[r²SCAN] In2Ga2AlAs5 (space group I-4m2), neutral Ga vacancy, 30-atom cell, from the pure elements: formation energy E_f = 3.93 eV